harmonic transition-state theory on RPBE//rev-vdW-DF2 run on reaction Ru(dmpd)* → Ru* + dmpd* on Ru(10-15), dmpd: 2,4-dimethylpentadienyl (remark: an earlier saddle may be higher) finished: log10 of the forward rate constant in s⁻¹ at 200 °C = 8.5, log10 of the forward rate constant in s⁻¹ at 300 °C = 9.2, log10 of the forward rate constant in s⁻¹ at 400 °C = 9.7, log10 of the reverse rate constant in s⁻¹ at 300 °C, per site at unit coverages = 7.1
harmonic transition-state theory on r2SCAN+rVV10//rev-vdW-DF2 run on CH3CNCH2_ads → CH2CNCH2_ads + H_ads on aluminum-terminated theta-phase CuAl2(001) (remark: the same calculation in rev-vdW-DF2 missed its lab check on barriers) finished: log10 of the forward rate constant in s⁻¹ at 200 °C = 0.2, log10 of the forward rate constant in s⁻¹ at 300 °C = 2.4, log10 of the forward rate constant in s⁻¹ at 400 °C = 3.9